crystal & space group & case & method & remark & result & lab value \\
\hline
Al5Co2Cu2Ir & C2/m, no. 12 & Ga_Al defect (next to 3 Al, 3 Co, 3 Cu and 2 Ir), 1 out of 15 & SG4 & - & N(E) within ~0.4 eV of EF 0.480 states/eV per atom & - \\
magnesium iodide (MgI2) & R-3m, no. 166 & sheet, layer number N = 1 & rVV10 & - & cleavage energy Ecl 0.25 J/m² & - \\
Ge2K2O7Pb2 & P-3, no. 147 & - & r²SCAN & - & cell parameter a 5.785 angstrom; c-axis lattice parameter 7.916 angstrom & - \\
ordered KIrTe0.5Se1.5 & Cm, no. 8 & - & PBEsol0 & doubtful: it includes the strain energy of another functional's geometry & enthalpy of mixing ΔH_mix from the R-3m end members KIrTe2 and KIrSe2 18.19 meV per atom & - \\
NiPd2Sn4 & R-3m, no. 166 & - & GGA-PBEsol & - & N(E) within ~0.2 eV of EF 0.371 states/eV per atom; modulus of rigidity (Hill average) 37.25 GPa; modulus of elasticity (Hill average) 100.3 GPa; elastic tensor component C11 147.8 GPa; elastic tensor component C12 98.22 GPa; elastic tensor component C13 78.11 GPa & - \\
GeInLa2 & Amm2, no. 38 & V_Ge^× defect, 28 atoms per supercell, pure elements as reference & vdW-DF-C09 & doubtful: it includes the strain energy of another functional's geometry & defect formation enthalpy ΔHf 2.93 eV & - \\
Sc2Nb3C4 & C2/m & - & HSE & - & N(E) within ~0.4 eV of EF 0.262 states/eV per atom & - \\
AgInS4Zn2 & I-42m, no. 121 & Hg_Zn defect, 1 out of 10 & r2SCAN+D3(BJ) & - & calculated largest gap near EF 1.414 eV; calculated occupied-unoccupied gap 1.414 eV & undoped Ag0.5In0.5ZnS2 (alloy): optical gap = 1.95 eV (solid solution of ZnS and AgInS2) \\
FGaS & - & Cd_Ga defect in a sheet, 1 out of 12 & r²SCAN & - & substitution energy 3.12 eV & - \\
Ba2MgO6Se & Fm-3m, no. 225 & (110) facet, film 11.2 angstroms in thickness & SOGGA & - & EA 4.21 eV & - \\
BiInRh & F-43m, no. 216 & (110) facet, film 11.4 angstroms in thickness & GGA-PBEsol & doubtful & N(E) within ~0.2 eV of EF 0.505 states/eV per atom & - \\
MnCo2Ge & Fm-3m & Li substituting for Ge, 1 in 8 & PBEsol+DMFT & - & maximum long-time d-shell magnetic moment in the paramagnetic phase 3.371 μ_B; largest instantaneous d-shell magnetic moment 3.559 μ_B & - \\
SrNbO3 & I4/mcm & neutral Nb vacancy, 30-atom cell, from the pure elements & HSE & doubtful: it includes the strain energy of another functional's geometry & defect formation enthalpy ΔHf 1.44 eV & - \\
Ga2Al4As5Sb & Cm & Ge substituting for As (site 2 of 5), 1 in 15 & r²SCAN & - & substitution energy 1.74 eV & - \\
Ru6CoCuAl8 & P4/mmm & neutral Ru vacancy (site 4 of 4), 32-atom cell, from the pure elements & GGA-PBEsol & - & defect formation enthalpy ΔHf 1.15 eV & - \\
CsKS & P4/nmm, no. 129 & - & GGA-PBEsol & - & ΔEf -1.08 eV atom⁻¹ & - \\